Q: What does ωB97M-V//PBE0-D3(BJ) give for the gas-phase reaction [SnF2]2 → 2 SnF2?
A: The dissociation enthalpy (T = 298 K) is 159.8 kJ mol⁻¹, the ΔG (298 K, 1 bar) is 109 kJ mol⁻¹, the ΔG (500 K, 1 bar) is 74 kJ mol⁻¹ and the ΔG (700 K, 1 bar) is 40 kJ mol⁻¹.

Task: estimate the ωB97M(2)//PBE0-D3(BJ) result for the gas-phase reaction [Zn(SH)2]2 → 2 Zn(SH)2 (remark: not checked against measurements).
Answer: dissociation enthalpy (T = 298 K) 101.5 kJ mol⁻¹

Task: estimate the CCSD(T)//PBE0-D3(BJ) result for the gas-phase reaction [Sc(SMe)3]2 → 2 Sc(SMe)3 (remark: not checked against measurements).
Answer: dissociation enthalpy (T = 298 K) 282.0 kJ mol⁻¹

Q: What does ωB97M(2)//PBE0-D3(BJ) give for the gas-phase reaction [CaF2]2 → 2 CaF2 (remark: not checked against measurements)?
A: The dissociation enthalpy (T = 298 K) is 273.9 kJ mol⁻¹.

Task: estimate the optB88-vdW//PBE0-D3(BJ) result for the gas-phase reaction Al2(C2H5)6 → 2 Al(C2H5)3 (remark: not checked against measurements).
Answer: ΔH_298 of dissociation 85.5 kJ mol⁻¹

Q: What does r²SCAN-D4//PBE0-D3(BJ) give for the gas-phase reaction W2O4Cl4 → 2 WO2Cl2 (remark: not checked against measurements)?
A: The ΔH_298 of dissociation is 69.0 kJ mol⁻¹.

Task: estimate the r²SCAN-D4//PBE0-D3(BJ) result for the gas-phase reaction [GaH2(NEt2)]2 → 2 GaH2(NEt2) (remark: not checked against measurements).
Answer: dissociation enthalpy (T = 298 K) 191.7 kJ mol⁻¹

Task: estimate the PBE0-D3(BJ) result for the gas-phase reaction [AlH2I]2 → 2 AlH2I (remark: not checked against measurements).
Answer: dissociation enthalpy (T = 298 K) 133.3 kJ mol⁻¹ and entropy of reaction at 298 K and 1 bar 167 J/(mol K)

Q: What does rev-vdW-DF2//PBE0-D3(BJ) give for the gas-phase reaction Ru2Cl8 → 2 RuCl4 (remark: not checked against measurements; a ground state's spin is unsure)?
A: The ΔH_298 of dissociation is 78.7 kJ mol⁻¹.

Task: estimate the CCSD(T)//PBE0-D3(BJ) result for the gas-phase reaction [Zn(NCO)2]2 → 2 Zn(NCO)2 (remark: not checked against measurements).
Answer: dissociation enthalpy (T = 298 K) 123.6 kJ mol⁻¹

Q: What does PBE0-D3(BJ) give for the gas-phase reaction [AlMe2(SMe)]2 → 2 AlMe2(SMe) (remark: not checked against measurements)?
A: The dissociation enthalpy (T = 298 K) is 190.0 kJ mol⁻¹ and the entropy of reaction at 298 K and 1 bar is 239 J/(mol K).

Task: estimate the r²SCAN-D4//PBE0-D3(BJ) result for the gas-phase reaction [InCl2(OH)]2 → 2 InCl2(OH) (remark: not checked against measurements).
Answer: dissociation enthalpy (T = 298 K) 219.3 kJ mol⁻¹

Q: What does PBE0-D3(BJ) give for the gas-phase reaction [In(OtBu)]2 → 2 In(OtBu) (remark: not checked against measurements)?
A: The dissociation enthalpy (T = 298 K) is 141.2 kJ mol⁻¹ and the entropy of reaction at 298 K and 1 bar is 204 J/(mol K).

Q: What does CCSD(T)//PBE0-D3(BJ) give for the gas-phase reaction [Mg(vinyl)2]2 → 2 Mg(vinyl)2 (remark: not checked against measurements)?
A: The dissociation enthalpy (T = 298 K) is 145.4 kJ mol⁻¹.

Task: estimate the ωB97M(2)//PBE0-D3(BJ) result for the gas-phase reaction [ZnHI]2 → 2 ZnHI (remark: not checked against measurements).
Answer: dissociation enthalpy (T = 298 K) 61.2 kJ mol⁻¹

Task: estimate the ωB97M-V//PBE0-D3(BJ) result for the gas-phase reaction Ru2Cl4(CO)6 → 2 RuCl2(CO)3 (remark: not checked against measurements).
Answer: ΔH_298 of dissociation 223.5 kJ mol⁻¹